| Formula | Space group | Method | Result |
|---|---|---|---|
| sodium europium iridium hydride (NaEuIrH$_6$) | No. 216 | r²SCAN | electrons per atom (filled shells, H 1s) 1.2; band centre from the valence band top (filled shells, H 1s) -5.65 eV |
| Ba$_2$EuSbO$_6$ | No. 225 | r²SCAN | electrons per atom (filled shells, Sb 5s) 0.7; band centre from the valence band top (filled shells, Sb 5s) -7.73 eV; electrons per atom (filled shells, Sb 5p) 1.1; band centre from the valence band top (filled shells, Sb 5p) -4.56 eV; electrons per atom (filled shells, O 2p) 5.1; band centre from the valence band top (filled shells, O 2p) -2.27 eV |
| calcium gallium germanide (Ca$_2$GaGe) | No. 38 | r²SCAN | electrons per atom (filled shells, Ga 4s) 1.4; band centre from the Fermi level (filled shells, Ga 4s) -5.95 eV; electrons per atom (filled shells, Ga 4p) 2.8; band centre from the Fermi level (filled shells, Ga 4p) -1.82 eV; electrons per atom (filled shells, Ge 4s) 1.5; band centre from the Fermi level (filled shells, Ge 4s) -8.09 eV |
| C10H15NO | P21 | r²SCAN+rVV10 | electrons per atom (filled shells, C 2p) 2.9; band centre from the valence band top (filled shells, C 2p) -4.70 eV; electrons per atom (filled shells, H 1s) 0.7; band centre from the valence band top (filled shells, H 1s) -5.38 eV; electrons per atom (filled shells, O 2p) 4.7; band centre from the valence band top (filled shells, O 2p) -3.45 eV |
| potassium zinc gallium fluoride (KZnGaF$_6$) | No. 74 | r²SCAN | electrons per atom (filled shells, Ga 4p) 0.5; band centre from the valence band top (filled shells, Ga 4p) -4.53 eV; electrons per atom (filled shells, F 2p) 5.7; band centre from the valence band top (filled shells, F 2p) -3.01 eV |
| lanthanum osmium chloride (La$_7$OsCl$_{12}$) | No. 148 | r²SCAN+rVV10 | electrons per atom (filled shells, La 5d) 1.7; band centre from the valence band top (filled shells, La 5d) -3.60 eV; electrons per atom (filled shells, La 4f) 0.2; band centre from the valence band top (filled shells, La 4f) -3.24 eV; electrons per atom (filled shells, Os 5d) 6.8; band centre from the valence band top (filled shells, Os 5d) -2.56 eV |
| lanthanum germanide (La$_2$Ge$_9$) | No. 59 | r²SCAN | electrons per atom (filled shells, Ge 4p) 2.6; band centre from the Fermi level (filled shells, Ge 4p) -3.13 eV |
| C10H7NO2 | P-1 | r²SCAN+rVV10 | electrons per atom (filled shells, C 2p) 2.6; band centre from the valence band top (filled shells, C 2p) -5.00 eV; electrons per atom (filled shells, H 1s) 0.7; band centre from the valence band top (filled shells, H 1s) -5.86 eV; electrons per atom (filled shells, O 2p) 4.4; band centre from the valence band top (filled shells, O 2p) -4.73 eV |
| Rb6AmO6 | R-3 | r²SCAN | electrons per atom (filled shells, O 2p) 5.0; band centre from the valence band top (filled shells, O 2p) -1.90 eV |
| SrNbNiAs2 | I-4m2 | r²SCAN | electrons per atom (filled shells, Nb 4d) 4.5; band centre from the Fermi level (filled shells, Nb 4d) -2.96 eV; electrons per atom (filled shells, Ni 3d) 8.9; band centre from the Fermi level (filled shells, Ni 3d) -1.91 eV; electrons per atom (filled shells, As 4s) 1.6; band centre from the Fermi level (filled shells, As 4s) -11.75 eV |
| orthorhombic CZSiS | - | r²SCAN | electrons per atom (filled shells, Cu 3d) 9.8; band centre from the valence band top (filled shells, Cu 3d) -1.81 eV; electrons per atom (filled shells, Zn 3d) 10; band centre from the valence band top (filled shells, Zn 3d) -7.50 eV; electrons per atom (filled shells, Si 3p) 2.2; electrons per atom (filled shells, S 3p) 4.9 |
| Sr-La-Ni compound Sr$_2$LaNi$_9$ | No. 166 | r²SCAN | electrons per atom (filled shells, La 5d) 2.5; band centre from the Fermi level (filled shells, La 5d) -2.93 eV; electrons per atom (filled shells, La 4f) 0.3; band centre from the Fermi level (filled shells, La 4f) -1.89 eV; electrons per atom (filled shells, Ni 3d) 8.9; band centre from the Fermi level (filled shells, Ni 3d) -1.74 eV |
| hafnium ruthenium aluminum boride (Hf$_2$Ru$_5$AlB$_2$) | No. 127 | r²SCAN | electrons per atom (filled shells, B 2p) 2.4; band centre from the Fermi level (filled shells, B 2p) -4.04 eV |
| thallium copper tin sulfide (TlCuSn$_2$S$_4$) | No. 63 | r²SCAN | electrons per atom (filled shells, Tl 6s) 1.9; band centre from the Fermi level (filled shells, Tl 6s) -4.97 eV; electrons per atom (filled shells, Tl 6p) 0.9; electrons per atom (filled shells, Cu 3d) 9.7; band centre from the Fermi level (filled shells, Cu 3d) -2.28 eV; electrons per atom (filled shells, Sn 5s) 1.6 |
| Y2IrSi | P21/m | r²SCAN | electrons per atom (filled shells, Y 4d) 2.0; band centre from the Fermi level (filled shells, Y 4d) -2.19 eV; electrons per atom (filled shells, Ir 5d) 8.1; band centre from the Fermi level (filled shells, Ir 5d) -2.74 eV; electrons per atom (filled shells, Si 3p) 3.1; band centre from the Fermi level (filled shells, Si 3p) -2.74 eV |
| sodium titanium chloride (Na$_5$TiCl$_8$) | No. 65 | r²SCAN+U+rVV10 | electrons per atom (filled shells, Ti 3d) 2.4; electrons per atom (filled shells, Cl 3p) 5.6; band centre from the valence band top (filled shells, Cl 3p) -2.73 eV |